Simulation summary

* Ru_i in amorphous ZnSnO₃, Fermi level at mid-gap: DD-PBE0 on r2SCAN geometries (remark: not checked against measurements; a learned potential made the glass; the cell was lower at charge +3, which isn't counted; charge or spin leaves the guest in some cells; an electronic state is unsure; this method may prefer other sites) thermodynamically stable charge state 4 e
* an extra Ru atom in amorphous CaMgSi2O6, Fermi level at mid-gap: HSE06 on r2SCAN geometries (remark: not checked against measurements; a learned potential made the glass) thermodynamically stable charge state 2 e
* carborundum (F4̄3m), Sn on Si's site at the C core of the Lomer edge dislocation, Burgers vector 1/2⟨110⟩, line along ⟨110⟩, glide plane (001), core structure: 5/7 ring, one defect per 12.3 Å of line: HSE06 on r2SCAN geometries (remark: not checked against measurements; the crystal between the cell's cores is strongly sheared) ground-state charge of the core-segregated defect with E_F at the middle of the band gap 0.00 e, most stable charge state in the bulk with the Fermi level at mid-gap 0.00 e